Simulation summary

We ran HSE06 hybrid DFT on Mg3PdAl3SnGe (space group P-6) and found that its V/N is 19 Å^3/atom.
We ran HSE06 hybrid DFT on TbIr2Si2 (space group I4/mmm, no. 139) and found that its computed Eg is 0.0 eV.
When Y2ZnIn (space group P4/mmm, no. 123) is calculated with GGA-PBEsol, the ΔEf is -0.5 eV atom⁻¹.
When SrPtZn(11-20) surface (space group P-6m2, no. 187) (10.8 Å slab) is calculated with optB88-vdW (remark: doubtful: it includes the strain energy of another functional's geometry), the surface energy per unit area is 1.0 J/m^2.
We ran HSE06 hybrid DFT on ZrBi(001) surface (space group P2_13, no. 198) (5.8 Å slab) (remark: doubtful: it includes the strain energy of another functional's geometry) and found that its surface energy per unit area is 0.5 J/m^2.
We ran r2SCAN meta-GGA on W3Mo2Ni(010) surface (space group Amm2, no. 38) (6.4 Å slab) and found that its mean distance to the closest neighbouring atom is 2.517 Å, its z_max − z_min of the slab's atomic positions is 4.707 Å and its minimum nearest-neighbour distance is 2.440 Å.
We ran vdW-DF2 on a neutral H interstitial in Zr4SnC2Sb (space group P-6m2) (32-atom cell) and found that its density of states within about 0.4 eV of the Fermi energy is 0.439 states/eV per atom.
When a Zn substitutional on Tl in TlBr (space group P6_3/mmc, no. 194) (1 out of 18) is calculated with HSE06 hybrid DFT, the computed width of the largest electronic gap close to EF is 1.459 eV, the computed gap between the highest occupied and lowest unoccupied levels is 0.957 eV, the net spin magnetization integrated over the cell is 1 Bohr magnetons and the max. atomic spin moment ms is 0.190 Bohr magnetons. In the lab, undoped TlBr (cubic, Pm-3m) shows a band gap of 2.64 eV (4.2 K).
We ran HSEsol on TiVO4 (space group Imm2, no. 44) and found that its net magnetization is 0.2 Bohr magnetons per atom.
When an In substitutional on Ge in Ag2GeSSe2 (space group Cmc2_1, no. 36) (1 out of 6) is calculated with r2SCAN meta-GGA, the energy of substitution is -0.5 eV.
We ran DFT-LDA on neutral antisite Al on the Ru sublattice (next to 8 Al, 1 Co and 5 Ru) in Ru2CoCu2Al5 (space group P4mm, no. 99) (40-atom supercell, referenced to the pure elements) (remark: doubtful: it includes the strain energy of another functional's geometry) and found that its formation energy is 0.5 eV.
When a neutral Te vacancy (next to 3 Cd and 1 Mg) in MgCd3SeTe3 (space group Amm2) (32-atom cell) is calculated with DSH (remark: doubtful: the step to a band edge, which was taken from another method's bands, may not hold here), the computed width of the largest electronic gap close to EF is 2.202 eV and the computed gap between the highest occupied and lowest unoccupied levels is 2.202 eV.